According to r2SCAN-D4//ωB97X-D3(BJ), the gas-phase dissociative electron attachment e⁻ + MoCl(OMe) → Mo(OMe)⁻ + Cl (remark: not checked against measurements) has a reaction threshold energy from thermochemistry at 0 K of 3.83 eV. According to r2SCAN+rVV10, the reaction B-O + H2O → B-OH + H-O of one molecule with one B-O bond in borophosphosilicate glass (Si28B6P4O75, B:P:Si = 3:2:14) (at a representative 1.38 Å B–O bond, attacked B coordinated by 3 O, leaving O by 1 B and 1 P, B–O–P angle 142°) (remark: the glass is a bond-switching model) has a ZPE(pre-reaction complex) − ZPE(free molecule) − ZPE(empty glass) of 0.08 eV, a zero-point energy correction to the transition-state energy relative to the free gas and the empty glass of 0.02 eV and a ZPE(products) − ZPE(free reactant molecule) − ZPE(empty glass) of 0.13 eV. At the ωB97M-V without VV10//ωB97X-D3(BJ) level, gaseous InMe2(AsH3) (name: (arsine)dimethylindium) shows a permanent dipole moment of 2.51 D. At the r2SCAN+rVV10 level, the reaction HCl(g) → Cl(surface) + 1/2 H2(g) on initially bare Cu(111), after adsorbing 6.1 Cl per nm² (0.66 nm² cell) (remark: this method missed its lab check) shows an average ΔE of reaction over the coverage range from zero to the present coverage of -1.38 eV. According to r2SCAN on HSE06 geometries, H at an interstitial site complexed with the N vacancy in β-Si3N4 in P63/m, No. 176 (charge +1, spin 1/2, on the N site with 3 Si at a mean 1.73 Å, about Cs symmetry, nucleus: Si with 3 N at 1.69 to 1.71 Å, 3.1 Å from the atom with the most spin) (remark: this charge is never the stable one) has an integrated spin magnetization in the atom's Voronoi volume of 0.160 electrons. According to optB88-vdW//r2SCAN+rVV10, the reaction [C5HF6O2]* + Ru(EtCp)2 → EtCp* + [C5HF6O2]Ru(EtCp)* (Ru(EtCp)2 = bis(ethylcyclopentadienyl)ruthenium) at a full inhibitor layer of hexafluoroacetylacetone (enol) (bound by Hhfac → C5HO2F6* + ½ H2; 2.8 per nm²) on clean TiN(100) (supercell area of 1.78 nm²) (remark: not checked against measurements; from a constrained structure, not a true saddle; its electronic state is in doubt) has an ETS relative to the separated reactants of 7.86 eV and an activation barrier from the adsorbed state of 8.70 eV. According to ωB97M-V/SMD//B3LYP-D4, F⁻-induced Si–N bond scission in the SiCN model cluster Si(OH)3-NHCH3 in water (microsolvated by 3 extra waters, 1 mol/L etchant, associative route) (remark: this method missed its lab check; the change with temperature is unreliable; ωB97M-V's Si-N barriers are far below those from measured etch rates) has a largest free energy barrier at 80 °C measured from the reactants or any preceding minimum of 53.9 kJ/mol and a lg(k/s⁻¹) per bond from Eyring theory at 80 °C and c(etchant) = 1 mol/L of 4.9. At the HSE06 on r2SCAN geometries level, an O atom (bonded to 2 Ga and 2 Zn; 2.83 Å from the defect) at an O vacancy holding two H (charge 0; as two H on metals; the missing O was bonded to 2 Ga and 1 Zn; nearest metals Zn at 1.7 Å, Ga at 2.0 Å, Ga at 2.7 Å, Zn at 2.8 Å and Zn at 3.5 Å) in low-density amorphous InGaZnO4 (5.24 g/cm³) (remark: such values missed their lab check; a learned potential made the glass; includes a lasting rearrangement of the glass) shows a C_Q (e²qQ/h) of ¹⁷O of 2.57 MHz.